Simulation summary

Q: What does r²SCAN+rVV10 give for the reaction Ga-O + HF → Ga-F + H-O of one molecule with one Ga-O bond in amorphous-phase InGaZnO₄ (at one 2 Å bond picked for a low transition state, with the attacked Ga bonded to 5 O, and the leaving O to 2 Ga and 2 In at angles of 93°, 100° and 121° to the bond, in the product) (remark: a learned potential made the glass; other bonds change too; the molecule splits at another bond first; the attacked bond doesn't fully break)?
A: The distance of the departing oxygen atom from the attacked gallium atom is 2.37 Å, the distance from the molecule-derived F to the attacked Ga site is 2.18 Å, the distance between the attacking molecule's fluorine and the transferring hydrogen is 1.70 Å and the O(leaving)–H(transferred) distance is 0.99 Å.

Q: What does HSE06 ΔSCF on r²SCAN+rVV10 geometries give for a C atom (in C4H12HfO4; bonded to 3 H and O; C-O 1.45 Å) of reacted Hf(OMe)4 (split into C3H9HfO3 (on O) and CH3O (on Si)) on amorphous SiO₂ with 4.1 F atoms/nm² (coverage = 0.69/nm2) (remark: its lab check passed, but had no case like this; one small patch, and a learned potential made the glass; the surface is metastable, as it has a lower form; other products may be lower)?
A: The binding energy Eb of the carbon 1s level with respect to the vacuum level of the surface without adsorbates (calibrated to one measured line) is 292.28 eV.

Q: What does r²SCAN+rVV10 give for H2S adsorbed on bare Cu(100) (coverage 0.99 per nm², intact)?
A: The substrate deformation energy E_def,sub is 0.04 eV, the adsorbate distortion energy is 0.00 eV, the interaction energy between the deformed adsorbate and the deformed surface is -0.71 eV, the non-local van der Waals contribution to the adsorption energy is -0.19 eV, the change in vibrational zero-point energy (ZPE) due to adsorption is 0.05 eV and the highest harmonic wavenumber of the adsorbate is 2619 cm^-1.

Q: What does HSE06 give for the nitrogen interstitial (Nᵢ) in monoclinic gallium sesquioxide (most favourable atomic arrangement for each defect charge) (remark: not checked against measurements)?
A: The relaxation volume ΔV_rel of the 0 charge state is 10.6 Å^3.

Task: estimate the optB88-vdW//rev-vdW-DF2 result for SiH3SiH2 adsorbed on Ru(10-15) (remark: the same calculation in rev-vdW-DF2 missed its lab check; an adsorbate has partly split; some starts fell apart, so it may be short-lived).
Answer: ΔE_form (ref. SiH₄(g) and H₂(g)) -3.73 eV

Task: estimate the G0W0 from r²SCAN + r²SCAN relaxation energies result for the zinc interstitial (Znᵢ) in diamond cubic elemental silicon [Fd-3m] (remark: a lower state may be missing; a charge may not be stable; not converged with the cell's size; not checked against measurements).
Answer: (2+/+) level relative to the valence band maximum 0.36 eV

Task: estimate the r²SCAN+rVV10 result for the band of the wag of CH2 bonded to C and Zn (mixed with the rock of CH3 bonded to C; one mode per cell) at the reacting site after the step O-H* + ZnEt2 → O-ZnEt* + C2H6 on hydroxylated monoclinic HfO2(-111), with 2.3 terminal OH and 2.3 bridging OH per nm² (1.3 nm² cell) (remark: the product may have lower forms).
Answer: portion of the band attributable to the stated motion 51 %

Q: What does binary-encounter-Bethe (BEB) theory on Hartree-Fock orbitals with an ωB97M-V threshold give for gaseous ReOCl3 (name: trichlorooxorhenium) (remark: not checked against measurements; Hartree-Fock's electronic state may differ from DFT's)?
A: The total cross section for ionization by electron impact at 10 eV is 0.0936 Å², the total cross section for ionization by electron impact at 12 eV is 0.356 Å², the total cross section for ionization by electron impact at 15 eV is 1.24 Å², the total cross section for ionization by electron impact at 20 eV is 4.33 Å², the total cross section for ionization by electron impact at 30 eV is 8.92 Å² and the total cross section for ionization by electron impact at 50 eV is 12.9 Å².

Q: What does scalar-relativistic MP2 give for an isolated pair of neutral Si and Y atoms (lowest electronic state found, relative to the separate atoms) (remark: not checked against measurements)?
A: The interaction energy ΔE_int at 0.25 Å is 6265.6 eV, the interaction energy ΔE_int at 0.3 Å is 4080.0 eV, the interaction energy ΔE_int at 0.35 Å is 2804.3 eV, the interaction energy ΔE_int at 0.4 Å is 2018.8 eV, the interaction energy ΔE_int at 0.45 Å is 1492.8 eV and the interaction energy ΔE_int at 0.5 Å is 1102.2 eV.

Q: What does harmonic transition-state theory on optB88-vdW//rev-vdW-DF2 give for the dissociation of adsorbed CF₄ into adsorbed CF₃ and F on Ir(211) (remark: the same calculation in rev-vdW-DF2 missed its lab check on barriers; the barrier may be too low, as DFT didn't follow the whole path)?
A: The log₁₀ of the forward rate constant kf (s⁻¹) at 200 °C is -2.3, the log₁₀ of the forward rate constant kf (s⁻¹) at 300 °C is 0.5, the log₁₀ of the forward rate constant kf (s⁻¹) at 400 °C is 2.5, the base-10 logarithm of the per-site reverse rate constant in s⁻¹ at 300 °C and unit coverages is -8.1 and the reactive sticking coefficient at 300 °C (log10) is -12.0.